At the r2SCAN+rVV10 level, one NO molecule in hydrogen-free silicon oxycarbide glass with 9 atomic percent carbon (simulated as Si42C10O64) (remark: not checked against measurements; the glass is a bond-switching model; the search can miss sites where the gas takes an electron or reacts) shows a median over 5 cells of the minimum solution energy (relative to the free gas, negative if bound) of -0.38 eV and an energy of solution from the free gas into the most stable site, zero-point energy included (negative if bound, median of 5 simulation cells) of -0.35 eV.
At the r2SCAN + harmonic transition-state theory level, B hopping between interstitial positions in TiSi in Pnma, no. 62 (parallel to [010], where diffusion is fastest) (remark: not checked against measurements; most of the impurity would be trapped at vacancies, so a measured diffusivity would be lower) shows a base-10 logarithm of the diffusivity D (m²/s) at 100 °C of -29.9, a base-10 logarithm of the diffusivity D (m²/s) at 400 °C of -19.4, a base-10 logarithm of the diffusivity D (m²/s) at 800 °C of -14.6, an effective activation energy of diffusivity, −k_B d(ln D)/d(1/T), at 400 °C of 1.74 eV and a log₁₀[D₀/(m² s⁻¹)] at 400 °C of -6.4.
At the r2SCAN ΔSCF on r2SCAN+rVV10 geometries level, a C atom (in C2H6Ga; bonded to 3 H and Ga; one of 2 alike) of reacted GaMe3 (split into C2H6Ga (on Ge) and CH3 (on Si)) on hydrogen-passivated Si0.5Ge0.5(100)-2×1 surface (one H on each dimer atom) (θ = 0.82 nm⁻²) (remark: its lab check passed, but had no case like this; one random arrangement of the alloy; other products may be lower) shows a binding energy E_b of the carbon 1s level with respect to the vacuum level of the surface without adsorbates (calibrated to one measured line) of 288.66 eV.
At the LAK on r2SCAN geometries level, an O atom (neighbours Zn at 1.89 Å (which has 4 O), Ga at 1.93 Å (3 O), Zn at 2.10 Å (4 O), Zn at 2.11 Å (5 O); 3.66 Å from the defect) at an O vacancy holding one H (charge 0; as H on metal; the missing O was bonded to 2 Ga and 1 Zn; nearest metals Ga at 1.8 Å, Zn at 2.0 Å, Ga at 2.4 Å, Zn at 2.5 Å and Zn at 3.1 Å) in amorphous phase of In-Ga-Zn-O with 1:3:6 cation stoichiometry (remark: not checked against measurements; a learned potential made the glass; it may ionize in a larger cell; this form is never the stable one in HSE06) shows a Fermi contact coupling A_iso of ¹⁷O of -56.5 MHz, an oxygen-17 principal hyperfine parameter A of smallest magnitude of -44.4 MHz, a ¹⁷O HFC tensor principal value of intermediate magnitude of -44.9 MHz and a largest-magnitude ¹⁷O A-tensor principal component of -80.1 MHz.